Simulation summary

otherwise clean GaN(11-20) surface, reaction NH2* → NH* + H* (decomposition of an adsorbed fragment; the group's H moves to a surface N atom that is three or more bonds from its site, and its N atom bonds to a surface Ga atom that is two bonds from its site) at two bonded surface atoms (Ga-NH2 and N-H), 1.14 nm² supercell by ωB97M-V//r2SCAN+rVV10 (remark: not checked against measurements) → reaction energy 1.78 eV, ΔE to the best-site product found 1.56 eV
clean (0001) surface of ruthenium, O atom (in C4O4W; bonded to C; one of 2 alike) of the adsorbed product of the step W(CO)5* → W(CO)4* + CO* (earlier: W(CO)6 dissociates at its bond to CO), 0.99 nm⁻² coverage by r2SCAN on r2SCAN+rVV10 geometries (remark: the product may have lower forms) → Q$_{Bader}$ of O (ground state) -1.11 e, difference between the highest and lowest initial-state O 1s shifts of like atoms 0.13 eV
LiPd$_{2}$Sn (No. 225) by HSE06 hybrid DFT (remark: not checked against measurements; the lattice has imaginary phonons at 295 K in one or more functionals) → product of bulk resistivity and electron mean free path, ρ₀λ, for constant mean free path 8.31 ×10⁻¹⁶ Ω m²
gaseous Si(nPr), name: propylsilicon by binary-encounter-Bethe (BEB) theory on Hartree-Fock orbitals with an ωB97M-V threshold (remark: not checked against measurements) → ionization rate constant K$_{iz}$ for Maxwellian electrons at T$_{e}$ = 2 eV 1.1e-15 m³/s, ionization rate constant K$_{iz}$ for Maxwellian electrons at T$_{e}$ = 3 eV 5.6e-15 m³/s, ionization rate constant K$_{iz}$ for Maxwellian electrons at T$_{e}$ = 5 eV 2.5e-14 m³/s, ionization rate constant K$_{iz}$ for Maxwellian electrons at T$_{e}$ = 10 eV 1e-13 m³/s
pseudomorphic Zr/Mg(0001) by RPBE (remark: the same calculation in r2SCAN+rVV10 missed its lab check on wetting) → wetting energy per atom for monolayer 1 (relative to unstrained bulk metal, negative if wetting is favorable) 0.71 eV, formation energy per atom of monolayer 2 relative to the unstrained bulk metal -0.14 eV, formation energy per atom of monolayer 3 relative to the unstrained bulk metal 0.03 eV, γ(1 ML/substrate) − γ(bare substrate), with μ$_{metal}$ = E$_{bulk}$ 1.25 J/m2, mean adatom binding energy in the first ML, gas-phase atom reference (positive = bound) 4.95 eV, burial energy per atom of the first monolayer, below the substrate's top layer -0.41 eV
TiN(100) (bare) vs. a-Si$_{3}$N$_{4}$ (NH$_{2}$: 4.3 nm⁻², NH: 4.3 nm⁻²), initial uptake of tricarbonyl(2,3-dimethylbutadiene)ruthenium after the inhibitor ethanol (100 Pa; a full layer wherever it stays), P$_{prec}$ = 10 Pa by transition-state theory on rev-vdW-DF2//r2SCAN+rVV10 (no better than guessing on published processes) (remark: this method missed its lab check on sticking probabilities; first steps on ideal surfaces, not a film's selectivity; one patch of a glass that a learned potential made; the limits are for a further step that takes 1 s or no time; the slab has a lower form; this approach missed its lab check on selectivity; uptake on Si3N4 is rough; uptake on TiN(100) is rough) → lower bound of log10 of the TiN(100)-to-Si$_{3}$N$_{4}$ uptake-rate ratio at 150 °C -16.2, lower bound of log10 of the TiN(100)-to-Si$_{3}$N$_{4}$ uptake-rate ratio at 250 °C -16.1, lower bound of log10 of the TiN(100)-to-Si$_{3}$N$_{4}$ uptake-rate ratio at 350 °C -16.1, upper limit of log10 of the uptake rate on TiN(100) over that on Si$_{3}$N$_{4}$ at 150 °C -10.9, upper limit of log10 of the uptake rate on TiN(100) over that on Si$_{3}$N$_{4}$ at 250 °C -9.3, upper limit of log10 of the uptake rate on TiN(100) over that on Si$_{3}$N$_{4}$ at 350 °C -8.2
the gas-phase reaction Cr(hfac)3 → Cr(hfac)2 + hfac, hfac: hexafluoroacetylacetonato by PBE0-D3(BJ) → reactant Cr-O distance to the leaving group 1.969 Å, sum of Wiberg-Mayer bond orders to the leaving ligand 0.79, atoms-in-molecules (AIM) charge on the leaving ligand in the reactant -0.66 e, bond snapping energy (electronic, unrelaxed fragments) 468 kJ mol⁻¹
P42/nmc-phase ZrO$_{2}$ with 12.5% Al and 6.25% Si cation substitution, compensated by vacancies on 3.12% of the O sites, stress-free, Zr$_{26}$Al$_{4}$Si$_{2}$O$_{62}$ SQS supercell, one configuration by DFT-LDA (remark: not checked against measurements) → direction-averaged optical permittivity 5.15
w-ZnO(10-10) (wurtzite) following HBr adsorption on the clean surface to θ = 8.9 nm⁻², removal of one surface atom as H2O(g), 1.34 nm² supercell by RPBE//r2SCAN+rVV10 (remark: not checked against measurements; a rebuilt layer, which a real surface needn't reach; an upper bound) → lowest removal energy found among the sites, with any ligands supplied by the surface 1.27 eV
wurtzite cadmium sulfide, Mo in an interstitial position (Mo$_\text{i}$), growth conditions chosen to minimise the dopant's formation energy, Mo chemical potential 0 eV referenced to the element by r2SCAN+rVV10 with HSE06 band edges (remark: a lower state may be missing; not checked against measurements) → formation energy at the VBM for charge state +2 0.54 eV, formation energy at the VBM for charge state +1 2.38 eV, formation energy at the VBM for charge state 0 4.35 eV
a-Al$_{2}$O$_{3}$ surface, F surface density 7.2 nm⁻², reaction AlI* + F* + SiI4(g) → AlI2* + SiFI3(g) at a top Al atom (originally bonded to 2 O and 2 F), 1.11 nm² supercell by ωB97M-V//r2SCAN+rVV10 (remark: not checked against measurements; a state may be metastable; one patch of a glass that a learned potential made; the surface is metastable, as it has a lower form) → reaction energy of ligand uptake -0.11 eV
isolated neutral Fe–W atom pair, collision treated classically, repulsive wall only, lowest state found, as a function of relative translational energy by scalar-relativistic PBE0 (remark: not checked against measurements) → σ$_{MT}$(E = 100 eV) 3.84 Å², σ$_{MT}$(E = 300 eV) 2.57 Å², σ$_{MT}$(E = 1000 eV) 1.53 Å², σ$_{MT}$(E = 3000 eV) 0.853 Å²
amorphous SiO$_{2}$ slab with an areal density of 4.1 OH per nm², etch step (*O)2SiF2 + HF(g) + NH3(g) → (*O)SiF3 + *OH + NH3(g) (HF breaking the Si-O back bond, with NH3 as the proton's relay; once the site has reacted with 1 HF), 1.45 nm² cell, Si site starting with 1.57 and 1.58 Å bonds to F and 1.59 and 1.61 Å bonds to O by RPBE//r2SCAN+rVV10 (remark: r2SCAN+rVV10 missed its lab check on barriers; a higher saddle may lie on the way; one patch of a glass that a learned potential made; one site of one small amorphous model; the surface is metastable, as it has a lower form) → intrinsic activation energy (relative to the adsorbed reactant) 0.78 eV, transition-state energy relative to the separated reactants -0.32 eV, reverse reaction barrier with an intermediate as the initial state 0.41 eV, E$_{a}$,overall (largest rise from any state to a later one, incl. desorption) 0.78 eV
dissociation of adsorbed CH$_{3}$N(CH)NH into adsorbed CH$_{3}$N(CH)N and H on Pt(111) by r2SCAN+rVV10//rev-vdW-DF2 (remark: the same calculation in rev-vdW-DF2 missed its lab check) → activation energy (E$_{a}$) relative to the adsorbed reactant state 0.97 eV
(110) face of bare tungsten, ordered monolayer of the sulfonic acid C12H26O3S (R-SO3H → RSO3* + ½ H2, R = dodecyl), coverage 3.54 molecules nm⁻², 1 per surface cell by rev-vdW-DF2 → N$_{gauche}$ in the tails 0 per cell, avg. no. of bonds to substrate 3 per molecule, average O(molecule)–W(surface) bond distance 2.26 Å
HfMoSi (Pnma), r2SCAN structure, axes b < a < c by LAK → G/A (ballistic) across (001) 0.332 ×10¹⁵ S/m², G/A (ballistic) across (100) 0.339 ×10¹⁵ S/m², G/A (ballistic) across (010) 0.298 ×10¹⁵ S/m², G/A (ballistic) across (110) 0.312 ×10¹⁵ S/m², G/A (ballistic) across (101) 0.333 ×10¹⁵ S/m², G/A (ballistic) across (011) 0.301 ×10¹⁵ S/m²
single substitutional In impurity in the surface plane of Rh(111) by rev-vdW-DF2 (remark: this method missed its lab check on pure metals) → In-on-Rh defect formation energy E$_{f}$ (chemical potentials: gas-phase InH$_{3}$ − 3/2 H$_{2}$ for In, elemental solid for Rh) -3.71 eV, E$_{seg}$ (vs. equivalent site 4.3 Å deep, negative when this site is preferred) -1.57 eV
Hf(OH)$_{3}$⁺ formation from gas-phase HfCl(OH)$_{3}$ (e⁻ + HfCl(OH)$_{3}$ → Hf(OH)$_{3}$⁺ + Cl + 2e⁻) by CCSD(T)//ωB97X-D3(BJ) (remark: not checked against measurements) → 0 K thermochemical threshold energy 11.79 eV
anatase TiO$_{2}$:Y,Cl (2 Y replacing Ti, 2 Cl replacing O, 8-formula-unit cell), most stable ordering identified (P-1), optimized at zero stress, undistorted anatase axes labeled so that a ≤ b, single-domain state at 0 K and fixed strain by r2SCAN+rVV10 with PBEsol's Born charges and ε∞ (remark: this method missed its lab check; functionals give different forms of the anatase cell) → smallest principal component of the static permittivity tensor 15.1, intermediate principal static dielectric constant 26.5, largest principal zero-frequency dielectric constant 53.9
gas-phase dissociative electron attachment e⁻ + InMe3(py) → InMe2(py)⁻ (as loosely held pieces) + CH3, py: pyridine by r2SCAN-D4//ωB97X-D3(BJ) (remark: not checked against measurements) → 0 K thermochemical threshold energy 1.68 eV
gas-phase reaction Al(CH3CH(CH3)O)(CH3)2 + SiH(NH2)3 → AlH(CH3)2 + Si(NH2)3(OCH(CH3)2), second reactant: a molecular model of a hydride on nitride; surface modeled: silicon nitride by transition-state theory with Eckart tunneling on PW6B95-D3(BJ)//ωB97X-D3(BJ) (remark: not checked against measurements; overstated, as the saddle lies below the reactants) → log10 of the high-pressure-limit rate constant (cm³ molecule⁻¹ s⁻¹) at 100 °C -15.7, log10 of the high-pressure-limit rate constant (cm³ molecule⁻¹ s⁻¹) at 200 °C -16.0, log10 of the high-pressure-limit rate constant (cm³ molecule⁻¹ s⁻¹) at 300 °C -16.1, log10 of the high-pressure-limit rate constant (cm³ molecule⁻¹ s⁻¹) at 400 °C -16.2
dissociative electron ionisation of isolated W(CO)$_{2}$ (products: W(CO), CO⁺, 2 e⁻) by PBE0-D3(BJ)//ωB97X-D3(BJ) (remark: not checked against measurements; a ground state's spin is unsure) → 0 K thermochemical threshold energy 16.29 eV
β-silicon nitride (No. 176), substitutional As on the N site (As$_\text{N}$), N site surrounded by 3 Si atoms averaging 1.74 Å away, m$_{tot}$(q = -3) = 1 μB, m$_{tot}$(q = -4) = 0 μB by DD-r2SCAN (remark: it has rearranged away from the named sites; one charge is never the lowest (negative U); an unsure charge correction) → (-3/-4) CTL above the VBM 5.62 eV, (-3/-4) CTL below the CBM 1.33 eV
aqueous [TeO(HO2)2(OH)3]⁻, octahedral, singlet, ligand bound by 2 O, protonated at O ×2; ligand, in any protonation state: peroxide by ωB97M-V/SMD//B3LYP-D4 with 12 explicit outer waters → total IAO charge on the outer water molecules -0.14 e
single Si atom adsorbed on a suspended 2H-MoSe$_{2}$ monolayer by rev-vdW-DF2 (remark: the same atoms are lower as another defect; such values missed their lab check) → (+1/0) CTL above the VBM 0.72 eV, (+1/0) CTL below the CBM 0.78 eV, position of the +1/0 defect transition level relative to E$_{vac}$ -4.82 eV, (0/-1) CTL above the VBM 1.68 eV, (0/-1) CTL below the CBM -0.18 eV, position of the 0/-1 defect transition level relative to E$_{vac}$ -3.86 eV
zinc blende AlN with Cr on 25% of the cation sites, stress-free, one quasi-random Al36Cr12N48 cell by HSE06 on r2SCAN+rVV10 geometries (remark: not checked against measurements; a structure has almost no gap, so the k-mesh may be too coarse; an electronic state is unsure) → relative energy with respect to the wurtzite phase 41.6 meV per formula unit
isolated neutral C–Nb atom pair, for the lowest state found, signed by the polarity of the niobium end by scalar-relativistic r2SCAN → electric dipole moment at an internuclear distance of 0.4 Å 0.36 D, electric dipole moment at an internuclear distance of 0.45 Å 0.10 D, electric dipole moment at an internuclear distance of 0.5 Å -0.19 D, electric dipole moment at an internuclear distance of 0.6 Å -0.55 D, electric dipole moment at an internuclear distance of 0.7 Å -0.37 D, electric dipole moment at an internuclear distance of 0.8 Å 1.49 D
hydrogen-terminated Si$_{0.5}$Ge$_{0.5}$ (100)-(2×1) with singly capped dimer atoms, modified by adding 0.8 × 10¹⁴ cm⁻² of HF, recoil ejection of H from the surface, PKA: outermost H with 1 H–Ge bond to the surface, direction: outward normal, cell: 1.22 nm², temperature: 0 K by HSE06 on r2SCAN geometries (remark: not checked against measurements) → unrelaxed binding energy of H (cost of removal as a neutral atom, all atoms fixed) 3.15 eV
reaction TiBr4(g) + 11/6 (CH3)2NNH2(g) → TiN(s) + 11/6 CH3NCH2(g) + 1/6 N2(g) + 4 HBr(g) + 1/2 NH3(g) by RPBE//rev-vdW-DF2 (remark: this method missed its lab check, putting depositions too far uphill) → ΔE$_{el}$ for the reaction 1.71 eV, Gibbs free energy of reaction at 200 °C and 1 bar partial pressure of each gas -1.37 eV, Gibbs free energy of reaction at 300 °C and 1 bar partial pressure of each gas -1.88 eV, Gibbs free energy of reaction at 400 °C and 1 bar partial pressure of each gas -2.39 eV
gas-phase dissociative electron attachment e⁻ + BMe(PH3) → B(PH3)⁻ + CH3 by CCSD(T)//ωB97X-D3(BJ) (remark: not checked against measurements; a ground state's spin is unsure) → 0 K thermochemical threshold energy 2.82 eV
SiH2(NHtBu)2 adsorbed on Si(100)-(2×1), with one OH and one H on each dimer, and every OH on the same side of the row, 0.42 intact molecules per nm² by rev-vdW-DF2//r2SCAN+rVV10 (remark: not checked against measurements) → adsorption energy (negative if bound) -0.95 eV
amorphous InGaZnO4 of low density (5.53 g/cm³), O atom (bonded to 2 In, 1 Ga and 1 Zn; 3.73 Å from the defect) at interstitial H (charge -1; as a hydroxyl; nearest metals In at 2.5 Å, Ga at 2.6 Å, In at 2.8 Å, In at 2.8 Å and Zn at 2.9 Å) by LAK on r2SCAN geometries (remark: such values missed their lab check; a learned potential made the glass; it may ionize in a larger cell; metals trap two of the electrons, and in HSE06 such forms are almost never as stable as charge +1) → ¹⁷O quadrupolar coupling constant C_Q 4.59 MHz